Calculated properties

At the PBEsol on HSE06 geometries level, a cadmium-on-gallium substitution complexed with a silicon-on-gallium substitution (Cd_Ga–Si_Ga) in gallium nitride (GaN) (charge +1, spin 1/2, about C1 symmetry, nucleus: Ga with 4 N at 1.93 to 1.95 Å, 1.95 Å from the atom with the most spin, the lower in isotropic coupling's size of 2 such) shows a quadrupole coupling eQVzz/h of ⁶⁹Ga of 10.4 MHz and a net spin on the atom (in its Voronoi cell) of -0.001 electrons.